| crystal | system | method | remark | result |
|---|---|---|---|---|
| reaction Al(N(CH3)2)2(EtCp)* → Al(N(CH3)2)(EtCp)* + N(CH3)2* on Al/Ir-terminated IrAl(110) | - | optB88-vdW//rev-vdW-DF2 | the same calculation in rev-vdW-DF2 missed its lab check | activation barrier from the adsorbed reactant 1.11 eV; energy of the transition state relative to the gas-phase reactant -2.24 eV |
| the reaction CH3O* → HCHO* + H* on Mo(110) | - | RPBE//rev-vdW-DF2 | - | activation barrier from the adsorbed reactant 0.97 eV |
| decomposition of surface-bound CHCHCHCHC to surface-bound CHCCHCHC and hydrogen adatom on Ru(10-11) | - | RPBE//rev-vdW-DF2 | the saddle is mainly another motion than the bond's breaking | activation barrier from the adsorbed reactant 0.79 eV |
| surface reaction OH(ads) → H(ads) + O(ads) on Si-terminated TaSi2(10-12) | - | r2SCAN+rVV10//rev-vdW-DF2 | the same calculation in rev-vdW-DF2 missed its lab check | activation barrier from the adsorbed reactant 0.93 eV |
| CH3NCCH2* → CH3NC* + CH2* on Si-terminated RhSi(011) (MnP-type, b < a < c) | - | RPBE//rev-vdW-DF2 | - | activation barrier from the adsorbed reactant 1.40 eV; energy of the transition state relative to the gas-phase reactant 0.16 eV |
| splitting of chemisorbed MoOCl3 into adsorbed MoCl3 and an oxygen adatom on Si-terminated MoSi2(112) with the tetragonal structure | - | RPBE//rev-vdW-DF2 | the saddle has no imaginary mode on a rigid slab; it probably has a faster way to split | activation barrier from the adsorbed reactant 0.45 eV; energy of the transition state relative to the gas-phase reactant -0.97 eV |
| *CH3CH2CH2CH3 → *CH3CH2CH2CH2 + *H on C54-TiSi2(111) (Si-terminated) | - | r2SCAN+rVV10//rev-vdW-DF2 | the same calculation in rev-vdW-DF2 missed its lab check | activation barrier from the adsorbed reactant 1.49 eV; energy of the transition state relative to the gas-phase reactant 1.12 eV |
| dissociation of adsorbed SiH into adsorbed H and Si on Ir(111) | - | optB88-vdW//rev-vdW-DF2 | the same calculation in rev-vdW-DF2 missed its lab check; the saddle is mainly another motion than the bond's breaking | activation barrier from the adsorbed reactant 0.71 eV |
| CH2C* dissociation to CHC* + H* on CO/Rh(111) with 6.0 CO species/nm² | 1.01 nm² cell | rev-vdW-DF2 | this method missed its lab check on clean surfaces' barriers | activation barrier from the adsorbed reactant 1.35 eV; reverse activation barrier from the separately adsorbed products 0.76 eV; energy of the transition state less that on the clean surface, both relative to the gas 0.14 eV |
| ligand dissociation step NiO(Me-amd)(ad) → NiO(ad) + Me-amd(ad) on nickel (111) | Me-amd: N,N'-dimethylacetamidinate | rev-vdW-DF2 | this method missed its lab check | activation barrier from the adsorbed reactant 0.78 eV |
| the reaction CH3C(CH)(CH3)NH2* → CH3C(CH)CH3* + NH2* on Cu(111) | - | rev-vdW-DF2 | this method missed its lab check | activation barrier from the adsorbed reactant 1.17 eV |
| dissociation of adsorbed HN(CH3)2 into adsorbed N(CH3)2 and H on the Al/Ni-terminated NiAl(110) surface | - | r2SCAN+rVV10//rev-vdW-DF2 | the same calculation in rev-vdW-DF2 missed its lab check | activation barrier from the adsorbed reactant 1.11 eV; energy of the transition state relative to the gas-phase reactant -0.11 eV |
| elementary step Mo(NH)(OH)Cl* → Mo(OH)Cl* + NH* on the Mo/N termination of β-Mo2N(001) | - | r2SCAN+rVV10//rev-vdW-DF2 | the same calculation in rev-vdW-DF2 missed its lab check; a much lower path may exist | activation barrier from the adsorbed reactant 1.30 eV |
| reaction TaH2(Cp)* → TaH2* + (Cp)* on N-terminated ε-TaN(10-11) | - | optB88-vdW//rev-vdW-DF2 | the same calculation in rev-vdW-DF2 missed its lab check; a much lower path may exist; DFT didn't follow the whole path | activation barrier from the adsorbed reactant 1.60 eV |
| Ta(CH3C(CH2)CH3)(CH3)3Cl* → Ta(CH3)3Cl* + CH3C(CH2)CH3* on the Al-terminated Al3Ta(110) surface | - | r2SCAN+rVV10//rev-vdW-DF2 | the same calculation in rev-vdW-DF2 missed its lab check | activation barrier from the adsorbed reactant 0.38 eV |
| MoO2Cl* → MoOCl* + O* on the Si-terminated Mo3Si(110) surface | - | rev-vdW-DF2 | this method missed its lab check; the barrier may be far too high, as the path may not begin at the reactant's lowest pose | activation barrier from the adsorbed reactant 0.81 eV |
| CH2NCH_ad → CH2NC_ad + H_ad on δ-Ni2Si (100) (Ni-terminated, axes b < a < c) | - | rev-vdW-DF2 | this method missed its lab check | activation barrier from the adsorbed reactant 0.91 eV |
| surface reaction AlBrI2* → AlI2* + Br* on the Al-terminated γ-TiAl(110) surface | - | RPBE//rev-vdW-DF2 | - | activation barrier from the adsorbed reactant 0.07 eV; energy of the transition state relative to the gas-phase reactant -1.23 eV |
| reaction Ti(NH2)CpCl2* → TiCpCl2* + NH2* on N/Ti-terminated TiN(100) | - | r2SCAN+rVV10//rev-vdW-DF2 | the same calculation in rev-vdW-DF2 missed its lab check | activation barrier from the adsorbed reactant 0.83 eV |